First-principles data

Task: estimate the r2SCAN molecular dynamics result for the recoil ejection of Re from the surface of Re(0001) without adsorbates (recoil atom: outermost Re, Re–Re bonds to surface: 9, direction: outward normal, recoil energy: 11.34 eV, cell area: 0.79 nm², temperature: 0 K, trajectories: 1).
Answer: spin moment inside the atomic spheres of the rhenium at 15.95 fs 0.00 μ_B, spin moment inside the atomic spheres of the rhenium at 33.37 fs 2.26 μ_B, spin moment inside the atomic spheres of the rhenium at 49.44 fs 3.14 μ_B, spin moment inside the atomic spheres of the rhenium at 71.63 fs 3.96 μ_B, spin moment inside the atomic spheres of the rhenium at 98.39 fs 4.37 μ_B and spin moment inside the atomic spheres of the rhenium at 125.72 fs 4.59 μ_B

Q: What does r2SCAN with semicore states give for a Ga atom (bonded to 4 O at 1.82 to 1.85 Å) in a-In–Ga–Zn–O with cation ratio In:Ga:Zn = 2:2:1 (undefected host, quenched structure no. 8) (remark: such values missed their lab check; a learned potential made the glass)?
A: The C_Q (e²qQ/h) of ⁷¹Ga is 15.4 MHz.

Q: What does ωB97M-V//ωB97X-D3(BJ) give for the gas-phase dissociation WCp(CO)2 → W(CO)2 + Cp (remark: not checked against measurements; a ground state's spin is unsure)?
A: The BDE at 0 K is 5.05 eV.

Q: What does r²SCAN give for low-density amorphous InGaZnO4 (4.75 g/cm³) with one O atom replaced by N (charge +1, as N bonded to an O, with O bonded to Zn at 1.89 Å, In at 2.20 Å, and N bonded to Ga at 1.88 Å, Zn at 1.99 Å, Zn at 2.00 Å, Zn at 2.46 Å) (remark: a learned potential made the glass; the holes would rather be in the valence band)?
A: The d_O-N is 1.506 Å, the largest harmonic vibrational wavenumber with only the defect atoms free to move is 830 cm^-1, the q_Bader of that O is -0.86 e and the q_Bader of that N is -0.93 e.

Q: What does PBE0-D3(BJ)//ωB97X-D3(BJ) give for gaseous RhFCl2 (name: dichlorofluororhodium)?
A: The relative electronic energy of the singlet (triplet = 0) is 0.34 eV and the Eel(quintet) − Eel(triplet) is 0.47 eV.

Task: estimate the r2SCAN + transition-state theory with r2SCAN vibrations result for Ni3Si (#221) (exactly stoichiometric) (remark: this method missed its lab check on diffusion in compounds; uses lower magnetic states in which it wasn't relaxed).
Answer: activation energy for net-transport (non-tracer) diffusion of whole formula units at 300 °C 3.45 eV, lg(D/(cm²/s)) for net, non-tracer transport of entire formula units, T = 100 °C -45.7, lg(D/(cm²/s)) for net, non-tracer transport of entire formula units, T = 300 °C -29.4, lg(D/(cm²/s)) for net, non-tracer transport of entire formula units, T = 400 °C -24.9, pre-exponential term in the Arrhenius fit of the net-transport diffusivity of entire formula units (not a tracer diffusivity) 9 cm²/s and activation volume ΔV* of the net-transport diffusion coefficient of complete formula units (not a tracer coefficient) 1.02 atomic volumes

Q: What does RPBE ΔSCF on r2SCAN+rVV10 geometries give for an N atom (in C6H18N3Sn; bonded to 2 C and Sn, and to Si of the surface; one of 2 alike) of reacted Sn(NMe2)4 (split into C6H18N3Sn (on Co and Si) and C2H6N (on Si)) on Si-terminated bare CoSi2(111) surface (outermost trilayer Si-Co-Si) (coverage 0.91 × 10¹⁴ cm⁻²) (remark: its lab check passed, but had no case like this; other products may be lower)?
A: The N 1s core-level binding energy relative to EF (calibrated against one experimental peak) is 398.87 eV.

Task: estimate the r²SCAN result for Al-doped Σ11 (332)[1-10] symmetric tilt grain boundary in bcc Mo (substituted for Mo where the boundary is most open, one solute atom per 0.93 nm² of grain boundary) (remark: this method missed its lab check).
Answer: segregation energy ΔE_seg from a bulk Mo substitutional site (negative if bound) 0.04 eV